DFT results

| Formula | Space group | Functional | Formation energy [eV per atom] |
|---|---|---|---|
| hexagonal Mg₃TeSeS | P6₃mc, no. 186 | r2SCAN+rVV10 | -1.33 |